Computed values

gaseous Ir(acac)2, name: bis(acetylacetonato)iridium / ωB97M-V//ωB97X-D3(BJ) / weight of Ir-centered 5d orbitals in the vertical-ionization hole orbital 82 % / weight of C-centered 2p orbitals in the vertical-ionization hole orbital 14 % / hole-orbital RMS radius (vertical ionisation) 1.6 Å
gaseous IrOCl2, name: dichlorooxoiridium / ωB97M-V//ωB97X-D3(BJ) / weight of Ir-centered 5d orbitals in the vertical-ionization hole orbital 54 % / weight of O-centered 2p orbitals in the vertical-ionization hole orbital 35 % / weight of Cl-centered 3p orbitals in the vertical-ionization hole orbital 10 % / hole-orbital RMS radius (vertical ionisation) 1.5 Å
gaseous Ir(iPr-amd), name: (N,N'-diisopropylacetamidinato)iridium / ωB97M-V//ωB97X-D3(BJ) / weight of Ir-centered 5d orbitals in the vertical-ionization hole orbital 79 % / weight of N-centered 2p orbitals in the vertical-ionization hole orbital 18 % / hole-orbital RMS radius (vertical ionisation) 1.4 Å
gaseous Ir(CO)(PMe3), name: carbonyl(trimethylphosphine)iridium / ωB97M-V//ωB97X-D3(BJ) / weight of Ir-centered 5d orbitals in the vertical-ionization hole orbital 50 % / weight of Ir-centered 6s orbitals in the vertical-ionization hole orbital 45 % / hole-orbital RMS radius (vertical ionisation) 1.5 Å
gaseous IrMeCl2, name: dichloro(methyl)iridium / ωB97M-V//ωB97X-D3(BJ) / weight of Ir-centered 5d orbitals in the vertical-ionization hole orbital 75 % / weight of Ir-centered 6s orbitals in the vertical-ionization hole orbital 19 % / weight of Cl-centered 3p orbitals in the vertical-ionization hole orbital 4 % / hole-orbital RMS radius (vertical ionisation) 1.3 Å
gaseous IrO2(OH), name: hydroxodioxoiridium / ωB97M-V//ωB97X-D3(BJ) / weight of Ir-centered 5d orbitals in the vertical-ionization hole orbital 54 % / weight of O-centered 2p orbitals in the vertical-ionization hole orbital 41 % / hole-orbital RMS radius (vertical ionisation) 1.5 Å
gaseous Ir(NMe2)3, name: tris(dimethylamido)iridium / ωB97M-V//ωB97X-D3(BJ) / weight of Ir-centered 5d orbitals in the vertical-ionization hole orbital 67 % / weight of Ir-centered 6s orbitals in the vertical-ionization hole orbital 25 % / weight of N-centered 2p orbitals in the vertical-ionization hole orbital 4 % / hole-orbital RMS radius (vertical ionisation) 1.4 Å
gaseous IrF3, name: iridium trifluoride / ωB97M-V//ωB97X-D3(BJ) / weight of Ir-centered 5d orbitals in the vertical-ionization hole orbital 78 % / weight of F-centered 2p orbitals in the vertical-ionization hole orbital 15 % / weight of Ir-centered 6s orbitals in the vertical-ionization hole orbital 6 % / hole-orbital RMS radius (vertical ionisation) 1.2 Å
gaseous IrH(chd), name: (1,3-cyclohexadiene)hydridoiridium / ωB97M-V//ωB97X-D3(BJ) / weight of Ir-centered 5d orbitals in the vertical-ionization hole orbital 91 % / weight of Ir-centered 6s orbitals in the vertical-ionization hole orbital 4 % / hole-orbital RMS radius (vertical ionisation) 1.2 Å
gaseous Ir(SiH3), name: (silyl)iridium / ωB97M-V//ωB97X-D3(BJ) / weight of Ir-centered 5d orbitals in the vertical-ionization hole orbital 97 % / hole-orbital RMS radius (vertical ionisation) 1.2 Å
gaseous IrCl2(OH), name: dichloro(hydroxo)iridium / ωB97M-V//ωB97X-D3(BJ) (remark: a ground state's spin is unsure) / weight of Ir-centered 5d orbitals in the vertical-ionization hole orbital 67 % / weight of Cl-centered 3p orbitals in the vertical-ionization hole orbital 29 % / hole-orbital RMS radius (vertical ionisation) 1.6 Å
gaseous Ir(PF3)3, name: tris(trifluorophosphine)iridium / ωB97M-V//ωB97X-D3(BJ) / weight of Ir-centered 5d orbitals in the vertical-ionization hole orbital 34 % / weight of P-centered 3p orbitals in the vertical-ionization hole orbital 23 % / weight of P-centered 3s orbitals in the vertical-ionization hole orbital 16 % / weight of F-centered 2p orbitals in the vertical-ionization hole orbital 9 % / weight of Ir-centered 6s orbitals in the vertical-ionization hole orbital 6 % / fraction of the orbital vacated by vertical ionization not spanned by the occupied free-atom shells 10 %
gaseous IrCp(PH3), name: (cyclopentadienyl)(phosphine)iridium / ωB97M-V//ωB97X-D3(BJ) / weight of Ir-centered 5d orbitals in the vertical-ionization hole orbital 36 % / weight of C-centered 2p orbitals in the vertical-ionization hole orbital 30 % / weight of Ir-centered 6s orbitals in the vertical-ionization hole orbital 22 % / fraction of the orbital vacated by vertical ionization not spanned by the occupied free-atom shells 5 % / hole-orbital RMS radius (vertical ionisation) 1.9 Å
gaseous IrH(CO)3, name: tricarbonylhydridoiridium / ωB97M-V//ωB97X-D3(BJ) / weight of Ir-centered 5d orbitals in the vertical-ionization hole orbital 79 % / weight of Ir-centered 6s orbitals in the vertical-ionization hole orbital 19 % / hole-orbital RMS radius (vertical ionisation) 1.2 Å
gaseous Ir(acac)(C4H6), name: (acetylacetonato)(butadiene)iridium / ωB97M-V//ωB97X-D3(BJ) / weight of Ir-centered 5d orbitals in the vertical-ionization hole orbital 85 % / weight of Ir-centered 6s orbitals in the vertical-ionization hole orbital 9 % / hole-orbital RMS radius (vertical ionisation) 1.2 Å
gaseous Ir(allyl)2, name: bis(allyl)iridium / ωB97M-V//ωB97X-D3(BJ) (remark: spin-contaminated) / weight of Ir-centered 5d orbitals in the vertical-ionization hole orbital 54 % / weight of C-centered 2p orbitals in the vertical-ionization hole orbital 39 % / hole-orbital RMS radius (vertical ionisation) 1.7 Å
gaseous IrMeF, name: fluoro(methyl)iridium / ωB97M-V//ωB97X-D3(BJ) (remark: a ground state's spin is unsure) / weight of Ir-centered 5d orbitals in the vertical-ionization hole orbital 86 % / weight of F-centered 2p orbitals in the vertical-ionization hole orbital 11 % / hole-orbital RMS radius (vertical ionisation) 1.2 Å